Ni solute at the Σ9(114)[1-10] STGB in bcc W, areal solute density 1/0.85 nm⁻² / DFT (r2SCAN) (remark: this method missed its lab check) / minimum segregation energy over all sites, relative to a substitutional site in bulk W (negative if bound): -1.69 eV